We ran DFT-HSE06 on Mg_Ga near the Al2O3/Al0.25Ga0.75N(0001) interface (3.5 Å deep in Al0.25Ga0.75N, interface 1, Ga-face (0001) Al0.25Ga0.75N/Al2O3) (remark: one site in one model; this method missed its lab check) and found that its 0/-1 trap level above the Al0.25Ga0.75N valence band edge is 0.55 eV.
When m-phase ZrO2 (P21/c), uncompensated V_O site fraction 1.56% (pseudomorphic to the polar phase's (111) plane biaxially strained by 0%, adopting its own minimum-energy orientation, Zr32O63 cell) is calculated with r²SCAN+rVV10 (remark: not checked against measurements; the monoclinic phase is strongly distorted), the energy difference from the polar Pca2_1 film, E − E_film(Pca2_1) is 50.0 meV per formula unit.
When a freestanding 1.83 nm (001) film of zirconium disilicide (No. 63) (conduction along [100] at 300 K, 10 atomic planes thick) is calculated with PBEsol + non-self-consistent spin-orbit coupling on rescaled r²SCAN geometries (remark: not checked against measurements), the G_ball/W is 5.89 G₀/nm, the conductance per unit cross-section in the ballistic limit is 0.251 ×10¹⁵ S/m², the ballistic G/A as a fraction of the bulk value is 0.740 and the σ/σ_bulk (same constant τ) is 0.467.
When the product complex of the gas-phase protolysis WH2Cp2 + HBr → WH2CpBr + CpH (spin-zero state) is calculated with ωB97X-D3(BJ), the entropy minus the summed entropies of the isolated reactants, all at 1 bar and 298 K is -144.1 J/(mol K) and the Hirshfeld group charge Q of the atoms originating from the first reactant is 0.25 e.
We ran PBEsol ΔSCF on r²SCAN+rVV10 geometries on a Cl atom (bonded to Si, and to Pt of the surface) of intact adsorbed SiMe3Cl on bare Pt(111) (coverage 0.94 per nm²) (remark: its lab check passed, but had no case like this; at best metastable, as a reacted form is lower) and found that its Cl 2p3/2 core-level binding energy (CLBE, Fermi-level reference, aligned to one measured peak) is 198.86 eV.
We ran LAK on r²SCAN geometries on an O atom (bonded to 3 In and 1 Zn at 1.98 to 2.41 Å) in amorphous In-Ga-Zn oxide (In:Ga:Zn = 5:1:3) (defect-free, quenched sample 5) (remark: such values missed their lab check; a learned potential made the glass) and found that its electric quadrupole coupling constant C_Q of the O-17 nucleus is 2.31 MHz.
We ran rev-vdW-DF2//r²SCAN+rVV10 on CH4 adsorbate on a bare α-Al2O3(1-102) slab (molecular adsorption, coverage 0.82 nm⁻²) and found that its adsorption energy E_ads (negative = exothermic) is -0.24 eV.
We ran PBEsol on HSE06 geometries on a Ti–Al defect pair (TiSi–AlSi) in β-trisilicon tetranitride (charge 0, spin 1/2, about C1 symmetry, nucleus: Si with 4 N at 1.73 to 1.74 Å, 3.34 Å from the atom with the most spin) (remark: the isotropic part lacks core polarization) and found that its Si-29 contact hyperfine constant is 4.45 MHz and its anisotropic ²⁹Si hyperfine constant b (A∥ = a + 2b) is -0.35 MHz.
When the reaction Ni(CO)4(g) + 4 H2O2(g) → Ni(s) + 4 CO2(g) + 4 H2O(g) is calculated with ωB97M(2) with measured sublimation enthalpies (remark: the same calculation in ωB97M-V missed its lab check), the 298 K reaction enthalpy is -12.20 eV.
When the reaction HBr(g) → HBr(surface, split or whole) on HBr/Cu2O(111) (2.4 molecules nm⁻² adsorbed on the clean surface) (in-plane supercell area: 1.24 nm2) is calculated with r²SCAN+rVV10 (remark: not checked against measurements; a rebuilt layer, which a real surface needn't reach), the average ΔE of reaction over the coverage range from zero to the present coverage is -2.32 eV and the mean energy change of the reaction on going from 0.8 nm⁻² to this coverage is -2.22 eV.
We ran DFT-HSE06 on Al on Si's site next to Al on Si's site in ZrSiO4 (I41/amd) (charge -1, spin 1/2, about Cs symmetry, nucleus: Al with 4 O at 1.73 Å, part of the defect, 3.3 Å from the atom with the most spin) (remark: this charge is never the stable one) and found that its ²⁷Al nuclear quadrupole coupling constant (NQCC) is -9.69 MHz, its ηQ is 0.10, its N↑ − N↓ in the atom's Voronoi cell is -0.001 electrons and its p-projected spin magnetization within the atom's PAW sphere is -0.001 electrons.
When a Ti–P defect pair (TiHf–PSi) in hafnon (hafnium orthosilicate) (charge -1, spin 1, about Cs symmetry, nucleus: Ti with 7 O at 2.13 to 2.46 Å, part of the defect and with the most spin) is calculated with PBEsol on HSE06 geometries (remark: not checked against measurements; the sign means little, as η is near 1), the quadrupole coupling constant eQV_zz/h for titanium-47 is -52.7 MHz.
We ran DFT-PBEsol on the band of the Hf-O stretch of OH bonded to Hf (mixed with the torsion of OH bonded to Hf; one mode per cell) at the reacting site before the step O-H* + AlMe3 → O-AlMe2* + CH4 on hydroxylated m-HfO2(-111) surface (OH coverage: 2.3 nm⁻² terminal, 2.3 nm⁻² bridging) (slab model with a cell area of 1.3 nm²) (remark: not checked against measurements) and found that its absolute IR intensity A per cell (E-field perpendicular to the surface) is 29 km/mol.
We ran RPBE on rescaled r²SCAN geometries on a pair of substitutional manganese (replacing ruthenium) and interstitial hydrogen atoms in ruthenium metal (No. 194) (3.55 Å pair in a 96-site cell, 2 host atoms common to both first shells, H–Ru coordination number 6) (remark: not checked against measurements; the functionals find different magnetic states) and found that its E_bind (> 0 attractive, < 0 repulsive) is 0.007 eV.
When a Nb–Ge defect pair (NbZr–GeZr) in m-zirconium oxide (charge +1, atom: O with 1 Ge at 1.93 Å, 1 Nb at 2.13 Å and 1 Zr at 2.20 Å, 1.9 Å from the defect) is calculated with DFT-r2SCAN, the ground-state Bader charge of O is -1.27 e and the shift in the QTAIM atomic charge of O from its value in the defect-free crystal is 0.03 e.
We ran DFT (LDA) on SrZrO3 perovskite, Sr site shared with 1 La and 1 K per 8 formula units (minimum-energy configuration among those sampled, fully optimized, Pm symmetry, a ≤ b ≤ c in pseudocubic notation, monodomain, clamped-cell response at 0 K) (remark: the same calculation in r2SCAN+rVV10 missed its lab check; the cell is polar, so this may be a frozen ferroelectric's response) and found that its orientationally averaged static dielectric constant is 32.3, its εs along a is 33.2, its static εr along b is 34.1 and its εc(0) is 29.7.
When an additional silver atom in the amorphous Ru50Zr50 matrix (largest-void insertion with ionic relaxation, mean of the per-site values) is calculated with PBEsol on r²SCAN geometries (remark: the same calculation in r2SCAN missed its lab check; a learned potential made the glass; single hops understate the barrier to diffusion), the lowest barrier for a single hop is 1.12 eV.
We ran r²SCAN+rVV10//rev-vdW-DF2 on AlH2(N(CH3)2) adsorbed on Al/Cu-terminated θ-CuAl2(101) (remark: the same calculation in rev-vdW-DF2 missed its lab check) and found that its E_ads (negative if bound) is -2.38 eV and its formation energy (reference phases: Al(s), CH4(g), NH3(g), H2(g)) is 0.36 eV.
We ran PBEsol on r²SCAN geometries on Os at an interstitial site (Os_i) in Ti2CN (No. 141) (alloy with ordered site occupancies) (remark: not checked against measurements) and found that its heat of solution of Os from bulk osmium is 10.06 eV.
We ran RPBE on C interstitial at the asymmetric Σ27 (1 -4 1)/(-11 -4 5) grain boundary in fcc Ir (35.4° misorientation) (site ranked 3 of 148 by stability with a machine-learned interatomic potential (1 = most stable), 1.06 solute atoms/nm²) (remark: not checked against measurements; the solute changed the boundary's structure) and found that its segregation energy E_seg, referenced to the lowest-energy site in bulk Ir (negative means segregation is favorable) is -2.09 eV.
When the gas-phase oxidative addition of HCl to IrH(PF3)3 to form IrH2Cl(PF3)3 is calculated with PW6B95-D3(BJ)//ωB97X-D3(BJ) (remark: the same calculation in ωB97M-V missed its lab check on activation energies), the activation enthalpy at 298 K relative to the separated reactants on the singlet surface is 5.7 kJ mol⁻¹.
We ran rev-vdW-DF2 on an ordered monolayer of the phosphonic acid C6H2F5O3P (R-PO(OH)2 → RPO3H* + ½ H2, R = pentafluorophenyl) on pristine Ag(111) (molecular coverage 3.97 nm⁻², 2 per periodic cell) (remark: this kind of calculation missed its lab check) and found that its d_SAM (top uncoated-surface atom to top adsorbate atom, excl. H) is 8.7 angstrom.
We ran DFT-r2SCAN on a Zn atom (bonded to 4 O; 2.98 Å from the defect) at an O vacancy with one H 2.7 Å away (charge -1; as H on metal; the missing O was bonded to 1 In, 1 Ga and 1 Zn; the metals nearest to the vacant site are In at 1.3 Å, Ga at 1.6 Å, Zn at 2.7 Å, In at 3.1 Å and Ga at 3.4 Å) in amorphous InGaZnO4 quenched at 270 K/ps (remark: such values missed their lab check; a learned potential made the glass; metals trap two of the electrons, and in HSE06 such forms are almost never as stable as charge +1) and found that its ⁶⁷Zn quadrupolar coupling constant C_Q is -23.3 MHz and its asymmetry parameter η of the electric field gradient tensor is 0.49.
When an Y–Ta defect pair (YZr–TaHf) in ordered Hf0.5Zr0.5O2 (No. 7) (polar orthorhombic phase, Hf and Zr in alternate (001) planes, charge 0, atom: Ta with 7 O at 1.93 to 2.26 Å, part of the defect) is calculated with r²SCAN ΔSCF (remark: such values missed their lab check, which had only other elements; the frozen core may make Ta's shifts 10 to 20% too large), the Ta 4f core-level shift with respect to Ta_Hf in the +1 charge state is -0.23 eV, the initial-state contribution to the Ta 4f core-level shift relative to substitutional Ta on the Hf site in charge state +1 is -0.25 eV and the final-state screening term in ΔEB(Ta 4f) relative to Ta_Hf(q = +1) is 0.02 eV.
When thermal ALD of TiSi2 on Si-terminated C49-TiSi2(021) (axes a < c < b) from Ti(N(CH3)2)3Cp, then Si2Cl6, then H2 (doses: 10 Pa for 2 s then 100 Pa for 10 s then 100 Pa for 10 s, with 5 s purges) is calculated with a mean-field microkinetic model on optB88-vdW//rev-vdW-DF2 (worse than guessing on published processes) (remark: this model missed its lab check; the model has no sink for the precursor's carbon, so any that stays limits growth; no growth of TiSi2, with solid SiC favoured; that may be false, as this functional puts deposition too far uphill), the net per-cycle Si growth at 400 °C is 0.00 atoms/nm² and the net per-cycle Ti growth at 400 °C is 0.00 atoms/nm².
We ran TASK on r²SCAN geometries on Si3Ge (P-4m2) doped with manganese to 7.5×10²⁰ cm⁻³ (2.08% of the silicon sites) (ordered alloy, neutral dopant supercell, mm2 site bonded to 2 Si and 2 Ge, cell not relaxed after doping (undoped r2SCAN lattice), no spin-orbit) (remark: not checked against measurements; another form is close in energy, and other methods may prefer it; its carriers are neither clearly free nor bound; the valence band edge is ill-defined) and found that its energy of the lowest majority-spin VBM-derived level relative to the undoped VBM is -0.675 eV, its spectral weight w of the lowest-lying sublevel of the majority-spin valence-band edge is 14 %, its ΔE_VBM (doped − undoped, 2nd-lowest sublevel, maj. spin) is -0.527 eV, its spectral weight of the second-lowest-energy component of the split valence band maximum in the majority-spin channel is 19 %, its doping shift of level 3 (counted upward in energy) of the split VBM, majority spin is 0.414 eV and its share of spectral weight in the third-lowest sublevel of the split VBM, majority spin is 34 %.
When an Au substitutional on Si (AuSi) in zinc-blende Si0.5Ge0.5 (No. 216) (alloy with ordered site occupancy, spin-only moment 1 μ_B at charge state 0, 0 μ_B at charge state -1) is calculated with DD-r²SCAN (remark: the spin is unsure; such values missed their lab check), the emission FWHM at 0 K for electron capture in charge state 0 is 0.09 eV and the free-to-bound emission linewidth at 0 K (hole capture in charge state -1) is 0.07 eV.
We ran transition-state theory on r²SCAN+rVV10 on the reaction Si-H + HCl → Si-Cl + H2 of one molecule with one Si-H bond in hydrogenated amorphous silicon (a-Si:H) containing 10% hydrogen (H12Si108 supercell) (attack on Si at one representative 1.5 Å bond, its nearest-neighbour distances being 1.50 Å to H and 2.38, 2.39 and 2.41 Å to Si, with the outgoing H attached to 1 Si) (remark: not checked against measurements; a learned potential made the glass; no tunnelling or back reaction) and found that its log10 of the pre-exponential factor in s⁻¹ at 25 °C, including the zero-point contribution is 13.5, its log₁₀ of the elementary-step rate constant in s⁻¹ once the molecule has reached the bond, at 400 °C is 10.2, its log10 of the pre-exponential factor in s⁻¹ at 400 °C, including the zero-point contribution is 13.4, its log₁₀ of the elementary-step rate constant in s⁻¹ once the molecule has reached the bond, at 900 °C is 11.6 and its log10 of the pre-exponential factor in s⁻¹ at 900 °C, including the zero-point contribution is 13.4.
We ran DFT-r2SCAN on Fe_Si at the 60° perfect dislocation in elemental silicon (No. 227) (Burgers vector 1/2⟨110⟩, line along ⟨110⟩, glide plane (111), core structure: glide set, with a 5/7 ring and its core atoms paired along the line, one defect per 15.4 Å of line) (remark: this method missed its lab check) and found that its defect–dislocation binding energy for q = 0, positive for attraction is 1.58 eV.
We ran DFT-r2SCAN on a Ga atom (bonded to 5 O; 3.44 Å from the defect) at an O vacancy (charge 0; the missing O was bonded to 1 In, 1 Ga and 1 Zn; nearest metals In at 2.3 Å, Zn at 2.3 Å, Ga at 2.6 Å, Ga at 2.6 Å and Zn at 3.2 Å) in amorphous phase of In-Ga-Zn-O with 1:4:1 cation stoichiometry (remark: such values missed their lab check; a learned potential made the glass; it may ionize in a larger cell; includes a lasting rearrangement of the glass) and found that its gallium-71 quadrupolar coupling C_Q is -17.4 MHz and its asymmetry parameter η of the electric field gradient tensor is 0.80.
When cuprous iodide (No. 216) (tensile loading in the [110] direction, uniaxial stress state) is calculated with DFT-r2SCAN, the frequency of the softest non-translational phonon mode in a small supercell under 10% tensile strain (negative values denote imaginary modes) is 1.11 THz and the frequency of the softest non-translational phonon mode in a small supercell under 15% tensile strain (negative values denote imaginary modes) is 0.74 THz.
When a Li–In defect pair (LiZn–InZn) in zinc(II) selenide (charge 0, Cs symmetry, local vibrational mode: the 3rd highest of 3, mainly a stretch of Se-Li) is calculated with PBEsol at r²SCAN's lattice, the ω_harm (64-site cell, 1 k-point) is 348 cm^-1.